willemite-II trisilicon tetranitride, point defect Al_Si, substituted fraction x = 1/12 by WC => total spin moment per cell 1 μB, maximum local spin moment 0.034 μB
PdNi (R-3m), point defect Al_Ni, 25% Al substitution by DFT (PBE) => total spin moment per cell 1.692 μB, maximum local spin moment 0.484 μB
CdMnTe2 (Cmmm), point defect I_Te (next to 4 Cd and 2 Mn), substituted fraction x = 1/16 by DFT-LDA (remark: doubtful) => total spin moment per cell 0.002 μB, maximum local spin moment 4.589 μB
SiS2 (P21/c), B substituting for Si, 1 in 12 by PBE+D3(BJ) => total spin moment per cell 1 μB, maximum local spin moment 0.125 μB